Simulation summary

r2SCAN+rVV10 predicts that Co(CO)3(NO) adsorbed on bare Si(100), with buckled dimers (p(2×2)) (coverage 0.85 per nm², intact) has a vacuum level shift on adsorption of 0.08 eV.